Simulation summary

Formula; Space group; System; experiment; Theory; Remark; Result
intermetallic ScW2Al4; I4/mmm, No. 139; -; -; DFT (PBEsol); -; "D_calc 7.56 g/cc; decomposition energy ΔEd (compound minus competing phases) 48 meV atom⁻¹; Fermi-level density of states 0.45 per eV per atom"
intermetallic ZrCu7Al5; Imm2, No. 44; -; -; DFT (r2SCAN); -; net spin moment 0.00 μB per atom
Mo2B3; Cmcm; (170) surface; -; DFT (r2SCAN); -; work function 4.85 eV
Ni; Fm-3m; (331) surface; Ni (Fm-3m): work function = 5.35 eV; DFT (r2SCAN); -; work function 4.48 eV
silver gallium chromium sulfide (AgGaCr4S8); F-43m, No. 216; (111) surface; -; DFT (r2SCAN); may be polar; surface formation energy 0.86 J/m^2
Zr2Cu7; C2/m; -; -; DFT (r2SCAN); -; "shear modulus G 52 GPa; Young modulus 141 GPa"
MgMo2O4; Fd-3m; double counting: following, kelvin: 600; -; r2SCAN+DMFT at 600 K; -; smaller of the magnetic-ion shares of the valence and conduction band edge states in DMFT, taken as 0 when no gap exists or a wide band sets it 0.00 %
Mg2P3SbSi2; C2, No. 5; -; -; G0W0 with spin-orbit coupling; -; computed E_gap 1.82 eV
Er3Tl; Pnma; (110) surface; -; DFT (r2SCAN); -; surface formation energy 1.03 J/m^2
strontium platinum silicide (SrPtSi); P-6m2, No. 187; -; -; DFT (r2SCAN); -; "shear modulus G 26 GPa; Young modulus 72 GPa"
iron phosphide (FeP4); C2221, No. 20; -; -; HSE06 with spin-orbit coupling; -; Rashba character of the spin texture around the valence band maximum in HSE06 0.00 %
BaSi2-type BaGe2; -; -; -; DFT (r2SCAN); -; K0 32 GPa
Bi3Cu2Sb3O14; R-3m; (21-31) surface; -; DFT (r2SCAN); -; surface formation energy 0.92 J/m^2
silver tantalum oxide (Ag2Ta4O11); R-3c, No. 167; -; -; DFT (r2SCAN); -; largest principal value of the r2SCAN BTE lattice thermal conductivity tensor at 300 K 1.99 W/m·K
calcium manganese oxide (CaMn2O4); Fddd, No. 70; -; CaMn2O4 (marokite, Pbcm): density = 4.64 g/cm³ (single crystal); r2SCAN+U; -; "D_calc 4.30 g/cc; decomposition energy ΔEd (compound minus competing phases) 50 meV atom⁻¹"
iron cobalt boride (Fe3CoB4); Pm, No. 6; -; -; DFT (r2SCAN); -; "D_calc 7.03 g/cc; decomposition energy ΔEd (compound minus competing phases) 30 meV atom⁻¹; crystal binding energy relative to isolated atoms 5.68 eV atom⁻¹; Fermi-level density of states 0.41 per eV per atom"
calcium titanium oxide (CaTi2O5); Pmmn, No. 59; -; -; r2SCAN+rVV10; -; K0 71 GPa
calcium lanthanum gallium sulfide (CaLaGa3S7); Cmm2, No. 35; -; -; r2SCAN+rVV10; -; net spin moment 0.00 μB per atom
intermetallic CaCuAl4; Cmcm, No. 63; -; -; r2SCAN+rVV10, for the best-conducting or the mean polarisation; -; lowest plasmon energy ħω_p (highest-conductivity or averaged polarization) 14.37 eV
Sc2AlTi2N3; P63/mmc; -; -; DFT (r2SCAN); -; enthalpy of formation -1.69 eV atom⁻¹
A15 Nb3Si; Pm-3n, No. 223; -; Nb3Si (hexagonal): density = 7.8 g/cm³; DFT (r2SCAN); -; "D_calc 7.69 g/cc; decomposition energy ΔEd (compound minus competing phases) 84 meV atom⁻¹; crystal binding energy relative to isolated atoms 6.40 eV atom⁻¹; Fermi-level density of states 1.30 per eV per atom"
lithium tin bromide (LiSnBr3); R3c, No. 161; -; -; hybrid DFT (HSE06); -; computed E_gap 3.84 eV
rock-salt NbC; Fm-3m; -; -; anisotropic Eliashberg theory in r2SCAN; -; Tc (anisotropic Eliashberg, r2SCAN, any SOC correction included) 16.8 K
intermetallic ScCu2(112) slab; I4/mmm, No. 139; -; -; DFT (r2SCAN); -; surface formation energy 1.54 J/m^2